Simulation summary

hybrid DFT (HSE06) gives the (110) surface of Si2C (P2/m) (7.7 Å film) (remark: doubtful: it includes the strain energy of another functional's geometry) a surface energy γ of 1.68 J/m^2.
MS-PBEl predicts that InSn2Te4(110) surface (No. 122) (slab thickness = 11.1 Å) (remark: doubtful: it includes the strain energy of another functional's geometry) has a surface energy γ of 0.11 J/m^2.
MACE-MPA-0 (machine-learned potential) gives Mn2Pt6Ni(001) surface (No. 69) (slab thickness = 11.6 Å) (remark: not the ground state) a surface energy γ of 1.94 J/m^2.
hybrid DFT (HSE06) gives ScNbGe(001) surface (No. 129) (slab thickness = 7.4 Å) (remark: doubtful: it includes the strain energy of another functional's geometry) a surface energy γ of 1.13 J/m^2.
DFT-PBEsol gives the (010) surface of Ga2Ge2O7 (P21/c) (9.7 Å film) a surface energy γ of 0.97 J/m^2.
MACE-MPA-0 (machine-learned potential) predicts that YPtAl(010) surface (No. 62) (slab thickness = 4.4 Å) has a surface energy γ of 1.29 J/m^2.
WC gives Mg3WRh4(100) surface (No. 139) (slab thickness = 8.7 Å) (remark: doubtful: it includes the strain energy of another functional's geometry) a surface energy γ of 2.03 J/m^2.
PET-MAD-S 1.6 (machine-learned potential) predicts that the (010) surface of Fr2Na3I5 (C2/m) (7.4 Å film) has a surface energy γ of 0.20 J/m^2.
DFT-PBEsol predicts that CaAl2O4(010) surface (No. 11) (slab thickness = 3.8 Å) has a surface energy γ of 0.96 J/m^2.
SevenNet-0 (machine-learned potential) gives IrPtNi3Al5(110) surface (No. 99) (slab thickness = 6.2 Å) a surface energy γ of 1.35 J/m^2.
DFT-PBEsol gives AgCuNiSn(10-10) surface (No. 166) (slab thickness = 3.8 Å) a surface energy γ of 1.28 J/m^2.
PET-OMat-S (machine-learned potential) predicts that MgSc2Au2(100) surface (No. 127) (slab thickness = 19.1 Å) has a surface energy γ of 1.33 J/m^2.